Calculated properties

Task: estimate the r²SCAN with HSE06 band edges result for an O vacancy in Ba2CaC6O6N6 (No. 148) (remark: further charges may be stable).
Answer: (1-/2-) thermodynamic transition level above the valence band edge 6.02 eV and (1-/2-) thermodynamic transition level below the conduction band edge 0.01 eV

Q: What does r²SCAN+rVV10 with HSE06 band edges give for a La-on-Sb antisite in LaSb3Te6 (No. 11) (site 2e at 0.95 0.25 0.69, in the growth that favours it most)?
A: The formation energy at the VBM for charge state 0 is 0.44 eV.

Q: What does r²SCAN with HSE06 band edges give for Mo on Y's site in Y2Mo4O15 (P21/c) (remark: further charges may be stable)?
A: The (3+/2+) thermodynamic transition level above the valence band edge is 1.70 eV, the (3+/2+) thermodynamic transition level below the conduction band edge is 3.10 eV, the (2+/1+) thermodynamic transition level above the valence band edge is 2.31 eV, the (2+/1+) thermodynamic transition level below the conduction band edge is 2.49 eV, the (1+/0) thermodynamic transition level above the valence band edge is 3.49 eV and the (1+/0) thermodynamic transition level below the conduction band edge is 1.31 eV.

Q: What does DFT (r2SCAN) give for an O interstitial in o-hafnium dioxide (No. 29) (remark: the host may rearrange around O_i(+2))?
A: The metastable (2+/1+) thermodynamic transition level above the valence band edge is 0.03 eV.

Task: estimate the DFT (r2SCAN) result for C and Ti on each other's sites in Ti8C5 (R-3m) (charge: 0) (remark: ends as another defect, in which an exchanged atom lies far from the site that it was given).
Answer: close anti-site pair energy 11.40 eV

Q: What does r²SCAN+rVV10 give for Ni5AsTe2 (No. 139)?
A: The exfoliation energy per unit area is 31.1 meV Å⁻², the exfoliation energy per atom is 54 meV/atom, the N(EF) of the monolayer is 0.60 per eV per atom, the single-layer work function Φ is 4.28 eV and the layer thickness z_max − z_min from atomic coordinates is 6.53 angstrom.

Q: What does DFT (r2SCAN) give for the (010) surface of Sc7Pd2Se2 (Imm2) (ending in half a plane of ScSe2 over Sc)?
A: The isotropic part of the surface stress tensor (positive for tension) is 0.4 N/m.

Q: What does DFT (r2SCAN) give for Ag6VF12 (11-20) (No. 148) (top layer Ag, then F and AgF)?
A: The γ_surf is 0.3 J/m2.

Task: estimate the r²SCAN+rVV10 result for a self-trapped electron in CsNaTe (No. 129) (remark: no self-trapped carrier was found).
Answer: self-trapping energy 0.00 eV

Task: estimate the hybrid DFT (HSE06) result for B on Ge's site next to a vacancy of Ge in zinc-blende SiGe (F-43m) (an ordered alloy) (remark: B_Ge–v_Ge(-2) can rearrange into a lower defect; B_Ge–v_Ge(-3) can rearrange into a lower defect; at or just beyond a band edge in HSE06).
Answer: (2-/3-) thermodynamic transition level above the valence band edge 1.09 eV and (2-/3-) thermodynamic transition level below the conduction band edge 0.01 eV

Task: estimate the r²SCAN+rVV10 with HSE06 band edges result for substitutional O on the P site in BaP3 (No. 12) (site 8j at 0.08 0.27 0.71, in the growth that favours it most) (remark: further charges may be stable).
Answer: formation energy with the Fermi level at midgap 2.38 eV

Q: What does DFT (r2SCAN) give for the Al-Si pair (Al(Zr)–Si(Hf)) in ordered Hf0.5Zr0.5O2 (No. 7) (an ordered alloy) (remark: some electrons of Al_Zr–Si_Hf(-2) may be the host's own; some electrons of Al_Zr–Si_Hf(-3) may be the host's own)?
A: The (2-/3-) thermodynamic transition level above the valence band edge is 4.58 eV.

Task: estimate the DFT (r2SCAN) result for the (100) surface of TaMnRuRh (F-43m) (ending in TaMn over RuRh).
Answer: E_vac − EF 4.2 eV

Task: estimate the r²SCAN+U result for the (11-1) surface of NiP2O6 (C2/c) (ending in O over Ni (out of NiO), O, PO, O, O, O, PO, P (out of PO) and O, from the bulk band edges).
Answer: electron affinity (EA) 4.4 eV

Q: What does DFT (r2SCAN) give for the (10-10) surface of NiAs-type NiTe (P63/mmc) (ending in Te over 2 Ni)?
A: The sphere-integrated magnetisation of the outermost nickel atoms is 0.17 μB.

Q: What does hybrid DFT (HSE06) give for the Hf-S pair (Hf(Ga)–S(O)) in monoclinic gallia (remark: Hf_Ga–S_O(+5) may not be converged; the host may rearrange around Hf_Ga–S_O(+5); S_O(+4) may not be converged; the host may rearrange around S_O(+4))?
A: The E_bind for (Hf(Ga)–S(O)) (q = +5) from Hf(Ga) (q = +1) + S(O) (q = +4) (positive means attraction) is -1.62 eV.

Q: What does r²SCAN+rVV10 with HSE06 band edges give for a Cd interstitial in cadmium(II) sulfide (CdS) (No. 186) (remark: further charges may be stable)?
A: The number of unpaired spins in charge state +2 is 0.00, the number of unpaired spins in charge state +1 is 1 and the number of unpaired spins in charge state 0 is 0.00.

Task: estimate the r²SCAN with HSE06 band edges result for Mg on Ga's site in SrGa2O4 (P21/c) (site 4e at 0.4 0.63 0.59, in the growth that favours it most).
Answer: formation energy at the VBM for charge state +1 1.06 eV, formation energy at the VBM for charge state 0 1.52 eV and formation energy at the VBM for charge state -1 3.08 eV

Task: estimate the r²SCAN+rVV10 result for a (010)-oriented surface of yttrium oxynitrate (YO(NO3)) (No. 54) (top layer O, then N).
Answer: cleavage energy Ecl 22.8 meV Å⁻² and isotropic part of the surface stress tensor (positive for tension) 0.7 N/m

Task: estimate the r²SCAN+rVV10 with HSE06 band edges result for substitutional Sn on the Sb site in BiSbTe3 (No. 10) (in the growth that favours it most).
Answer: formation energy at the VBM for charge state 0 0.26 eV and formation energy at the VBM for charge state -1 0.26 eV

Q: What does r²SCAN+U give for a (201)-oriented surface of bonaccordite (Ni2FeO2(BO3)) (top layer half a plane of Ni, then 5 O)?
A: The E − E_VBM of occupied surface states is 0.45 eV and the isotropic part of the surface stress tensor (positive for tension) is 0.8 N/m.

Task: estimate the DFT (r2SCAN) result for BaCaAg (010) (No. 14) (top layer Ag, then Ba).
Answer: change in distance of the outermost Ag atoms from the slab midplane on relaxation -0.55 angstrom

Task: estimate the r²SCAN with HSE06 band edges result for substitutional Li on the Ca site in CaY2ZrO6 (No. 146) (in the growth that favours it most).
Answer: formation energy at the VBM for charge state +1 1.37 eV, formation energy at the VBM for charge state 0 1.92 eV and formation energy at the VBM for charge state -1 3.06 eV

Q: What does DFT (r2SCAN) give for α-aluminium oxide (10-11) (No. 167) (top layer O, then Al, O and Al)?
A: The γ_surf is 2.4 J/m2.
Experimentally, Al2O3 (R-3c) has a mean surface energy of 1 J/m² (from equilibrium with liquid nickel, sessile drop).

Task: estimate the PBE0 result for Nb on Zr's site next to interstitial O in monoclinic ZrO2 (P21/c).
Answer: E_bind for (Nb(Zr)–O(i)) (q = +2) from Nb(Zr) (q = +1) + O(i) (q = +1) (positive means attraction) -0.12 eV, E_bind for (Nb(Zr)–O(i)) (q = -1) from Nb(Zr) (q = +1) + O(i) (q = -2) (positive means attraction) 0.52 eV and E_bind for (Nb(Zr)–O(i)) (q = -2) from Nb(Zr) (q = 0) + O(i) (q = -2) (positive means attraction) 0.10 eV

Task: estimate the r²SCAN with HSE06 band edges result for a Hg-on-Ag antisite in AgCuHgSiSe4 (No. 82) (in the growth that favours it most) (remark: further charges may be stable).
Answer: formation energy with the Fermi level at midgap -0.07 eV

Q: What does r²SCAN+U give for the (100) surface of BaDy2NiO5 (Immm) (ending in BaDy2NiO5 over BaDy2NiO5)?
A: The change in distance of the outermost Dy atoms from the slab midplane on relaxation is -0.17 angstrom, the change in distance of the outermost Ba atoms from the slab midplane on relaxation is -0.31 angstrom and the change in distance of the outermost Ni atoms from the slab midplane on relaxation is 0.01 angstrom.

Task: estimate the r²SCAN+rVV10 result for a (100)-oriented surface of trizinc diantimonide (Zn3Sb2) (No. 12) (top layer Zn, then ZnSb).
Answer: change in distance of the outermost Zn atoms from the slab midplane on relaxation -0.32 angstrom

Task: estimate the DFT (r2SCAN) result for NaCl-type strontia (110) (top layer SrO, then SrO).
Answer: change in distance of the outermost Sr atoms from the slab midplane on relaxation -0.09 angstrom and change in distance of the outermost O atoms from the slab midplane on relaxation -0.19 angstrom

Task: estimate the r²SCAN with HSE06 band edges result for substitutional Nb on the C site in 4H-silicon carbide (No. 186) (site 2a at 0 0 0.19, in the growth that favours it most).
Answer: formation energy with the Fermi level at midgap 9.12 eV

Q: What does hybrid DFT (HSE06) give for a random alloy of Mg0.767Cd0.233CN2 (No. 166)?
A: The calculated energy band gap is 4.5 eV.

Task: estimate the hybrid DFT (HSE06) result for an interstitial H atom in palmierite (potassium lead sulfate).
Answer: (1+/1-) thermodynamic transition level above the valence band edge 4.25 eV and (1+/1-) thermodynamic transition level below the conduction band edge 1.81 eV